Computed values

Formula & Case & Method & Remark & Total energy relative to the perovskite end members (0.75 CaTiO$_3$ + 0.25 CaHfO$_3$) [meV per formula unit] \\
\hline
a (111) superlattice of perovskite CaTiO3 and CaHfO3 & 3 and 1 cation planes in turn, stress-free & LDA & not checked against measurements & 49.2 \\